Simulation summary

* non-polar orthorhombic (Pbcn) HfO2, clamped to the polar phase's (001) plane at -2% biaxial strain, in its own lowest orientation: LDA (remark: not checked against measurements) pseudocubic lattice parameter, shortest axis 4.878 angstrom, length of the middle pseudocubic axis 5.079 angstrom, largest pseudocubic lattice parameter 5.675 angstrom